Calculated properties

formula; symmetry; system; theory; remark; γ_surf [J/m^2]
Na3CuCdMo3O12; Ia-3; (2 1 1) facet; r²SCAN; perhaps lowered by a distortion; 0.55
Sr8Hf3Ge5O24; I4/mmm; (0 0 1) facet; r²SCAN; -; 1.22
Zr12O23 (zirconium oxide); P1; (0 1 0) facet; r²SCAN; may be polar; 1.41
MnTaW6Se16 (manganese tantalum tungsten selenide); Amm2; (1 0 0) facet; r2SCAN+rVV10; -; 0.19
intermetallic CuAu2; I4/mmm; (1 0 5) facet; r²SCAN; -; 1.04
ZnAlSbTe; Pca2_1; (0 1 0) facet; r2SCAN+rVV10; -; 0.35
Ca4PrTb3Al4Te16; P-1; (1 1 1) facet; r2SCAN+rVV10; -; 0.55
chalcopyrite MgSnP2; -; (1 1 0) facet; r2SCAN+rVV10; -; 0.91
SiTe2; I-43m; (1 1 0) facet; r²SCAN; may be polar; 0.27
Ca2ThF6 (calcium thorium fluoride); P6_3/mmc; (11-22) facet; r2SCAN+rVV10; perhaps lowered by a distortion; 0.67
(C3AsN3F8)3(C3AsN3IF7); P1; (-1 1 1) facet; r2SCAN+rVV10; -; 0.14
Rh2SnAs; P21; (102) surface; r2SCAN+rVV10; -; 0.93
intermetallic LaHg2Ga3; Cmcm; (1 5 0) facet; r²SCAN; -; 0.62
Ni2ZnGe3 (nickel zinc germanide); P-4m2; (1 1 3) facet, spin-paired calculation; r²SCAN; -; 1.16
PrNiGe3 (praseodymium nickel germanide); Cmmm; (1 0 0) facet, spin-paired calculation; r²SCAN; -; 1.22
Mn3Nb7O14 (manganese niobium oxide); Cmcm; (0 0 1) facet; r²SCAN; -; 1.04
ZnIn2Te4; I-4; (101) surface; r²SCAN; -; 0.35
ε-Cu3Sn; Pmmn; (010) surface; r²SCAN; -; 1.00
Be2AlSbTe2; Pmmm; (1 1 1) facet; r2SCAN+rVV10; -; 0.23
β-NdIr2Si2; -; (1 1 3) facet; r²SCAN; -; 1.81
intermetallic Hf3NiPt2; Cmcm; (1 1 2) facet, spin-paired calculation; r²SCAN; -; 1.94
Fe6Ga2N (iron gallium nitride); Fm-3m; (2 1 1) facet; r²SCAN; -; 1.77
TlNbO3 (thallium niobium oxide); Amm2; (2 1 1) facet; r²SCAN; -; 0.51
CuBeGaSe3 (copper beryllium gallium selenide); Cc; (1 0 1) facet; r2SCAN+rVV10; -; 0.61
NiTe3 (nickel telluride); Pnnm; (1 0 3) facet, spin-paired calculation; r2SCAN+rVV10; -; 0.42
TaW4GeB2; I4/mcm; (1 1 1) facet; r²SCAN; -; 2.76
RbNi18Al12Te2 (rubidium nickel aluminum telluride); P4/mmm; (0 0 1) facet, spin-paired calculation; r²SCAN; -; 0.30
Ti2TaC3 (titanium tantalum carbide); P-3m1; (01-12) facet; r²SCAN; -; 1.68
Cs2Cu3O4; R-3m; (02-21) surface; r2SCAN+U+rVV10; -; 0.74
Fe4AlSi3; R3; (01-12) surface; r²SCAN; -; 2.10
Mg2InGaI6 (magnesium indium gallium iodide); P2_1/m; (0 0 1) facet; r2SCAN+rVV10; -; 0.15
Cs12(HF)(SH)6(SeH)4Te; Pm; (1 1 1) facet; r2SCAN+rVV10; -; 0.26